Simulation summary

Task: estimate the PBEsol result for Fe4ScLa (F-43m) (+1% uniaxial strain along [001]).
Answer: magnetic moment 1.13 μB/atom

Task: estimate the PBEsol result for a sheet of MoV2O8 (-0.5% uniaxial strain along a shortest lattice vector) (remark: doubtful).
Answer: ionization potential 8.25 eV

Q: What does r2SCAN+D3(BJ) give for Ga2Se2Te (R3m)?
A: The density of states within about 0.2 eV of the Fermi level is 0.259 states/eV per atom.

Task: estimate the PBEsol result for TiHfO4 (I-4m2) (-0.8% biaxial strain in the (001) plane).
Answer: energy relative to the unstrained cell 1.462 meV/atom and mean in-plane stress, positive in tension -2.253 GPa

Q: What does r2SCAN give for InMn3C (Pm-3m) (no spin) (remark: doubtful: it includes the strain energy of another functional's geometry)?
A: The energy relative to the ferromagnetic start is 648.5 meV per Mn atom.

Q: What does revPBE give for a sheet of VS2 (+3% uniaxial strain in its plane, at right angles to a shortest lattice vector, other dimensions held)?
A: The lowest optical phonon at the zone centre (negative if imaginary) is 163.3 cm⁻¹.

Q: What does LDA give for Pt2SSe3 (P2/m)?
A: The density of states within about 0.4 eV of the Fermi level is 0.236 states/eV per atom.

Q: What does PBE give for InScLu2N4 (I-4m2)?
A: The calculated smallest direct gap is 0.650 eV.